Simulation summary

Compound; System; Functional; Remark; Result
H-covered 4H-SiC(000-1) face (H:C = 1:1 in the top layer) after 6.1 H per nm² are replaced by F; reaction H(surface) + HF(g) → F(surface) + H2(g), A = 0.98 nm² per surface cell; HSE06//r²SCAN+rVV10; "r2SCAN+rVV10 missed its lab check on metals; a rebuilt layer, which a real surface needn't reach; on the hexagonally stacked one of this polytype's two terraces"; "integral reaction energy at this coverage, averaged from zero coverage 0.75 eV; average reaction energy from 3.1 per nm² to this coverage -0.11 eV"
N-covered Ir(100) at a coverage of 3.4 N atoms/nm², starting from the clean surface; reaction 1/2 N2(g) → N(surface), A = 1.18 nm² per surface cell; rev-vdW-DF2//r²SCAN+rVV10; "r2SCAN+rVV10 missed its lab check; a rebuilt layer, which a real surface needn't reach"; "integral reaction energy at this coverage, averaged from zero coverage -0.28 eV; average reaction energy from 0.9 per nm² to this coverage -0.30 eV"
S-covered Au(100) at a coverage of 8.9 S atoms/nm², starting from the clean surface; reaction 1/2 S2(g) → S(surface), A = 1.34 nm² per surface cell; r²SCAN+rVV10; "this method missed its lab check; a rebuilt layer, which a real surface needn't reach"; "integral reaction energy at this coverage, averaged from zero coverage -1.06 eV; average reaction energy from 5.9 per nm² to this coverage -0.63 eV"
F-covered Rh(100) at a coverage of 13.9 F atoms/nm², starting from the clean surface; reaction F(g) → F(surface), A = 1.15 nm² per surface cell; RPBE//r²SCAN+rVV10; r2SCAN+rVV10 missed its lab check; integral reaction energy at this coverage, averaged from zero coverage -3.06 eV
Ge(100)-(2×1) with mixed OH/H termination (one OH and one H on every dimer, all OH on a common side of the row) in which 0.8 OH/nm² have been swapped for Cl; reaction OH(surface) + HCl(g) → Cl(surface) + H2O(g), A = 1.28 nm² per surface cell; RPA@PBEsol//r²SCAN+rVV10; r2SCAN+rVV10 missed its lab check on metals; integral reaction energy at this coverage, averaged from zero coverage -0.60 eV
F-for-NH2 exchanged GaN(10-10) at 2.0 per nm², with one NH2 on each top Ga and one H on each top N before the exchange; reaction NH2(surface) + HF(g) → F(surface) + NH3(g), A = 0.99 nm² per surface cell; rev-vdW-DF2//r²SCAN+rVV10; not checked against measurements; "integral reaction energy at this coverage, averaged from zero coverage -0.91 eV; average reaction energy from 1.0 per nm² to this coverage -0.92 eV"